Calculated properties

Cr3NiAs4 (Pmma) by PBE => magnetization M 0.00 μB/atom
KCr(C2O4)2·2H2O (C2/m) by r2SCAN+U+rVV10 (remark: the magnetic order is undecided) => magnetization M 0.00 μB/atom
SmAcAl (Pnma) by r2SCAN => ρ_calc 6.99 g cm⁻³, energy above the lowest-energy combination of other phases 82 meV atom⁻¹, Fermi-level density of states 0.92 per eV per atom
AgFeF4 (R-3) by r2SCAN => ρ_calc 5.05 g cm⁻³, cohesive energy of the solid 3.92 eV/atom
Zr5Sb4 (P63/mcm) by PBEsol => magnetization M 0.00 μB/atom
TiTcCo2 (Fm-3m) by PBE => maximum on-site magnetic moment 1.58 μB, J_s 0.92 T, magnitude of the spin polarisation P at the Fermi energy 12 %, energy by which FM order is favored over the best competing order 51 meV per magnetic atom
MnAlSi (Fdd2) by r2SCAN => ΔE_f -0.26 eV/atom
CsCdBr3 (P63/mmc) by PBE => magnetization M 0.00 μB/atom
Ba2MgF6 (P63mc) by r2SCAN => ΔE_f -4.05 eV/atom
Y2NiSi2 (Amm2) by r2SCAN => mean atomic volume 19.7 Å³/atom
RuNbO4 (Cmmm) by r2SCAN => ΔE_f -2.03 eV/atom
HfNi6Be6 (C2/m) by r2SCAN => ΔE_f -0.35 eV/atom
Ti2Fe2AlC3 (P63/mmc) by r2SCAN => maximum on-site magnetic moment 1.41 μB, J_s 0.00 T, magnitude of the spin polarisation P at the Fermi energy 0.0 %, energy by which FM order is favored over the best competing order -106.1 meV per magnetic atom
IrSb2 (Pa-3) by PBE => magnetization M 0.00 μB/atom
Lu2CTe (P63/mmc) by r2SCAN => ρ_calc 9.88 g cm⁻³, cohesive energy of the solid 5.70 eV/atom, Fermi-level density of states 0.12 per eV per atom
Rb2Tl2Se5 (C2/c) by r2SCAN+rVV10 => ρ_calc 5.19 g cm⁻³, energy above the lowest-energy combination of other phases 70 meV atom⁻¹, cohesive energy of the solid 2.86 eV/atom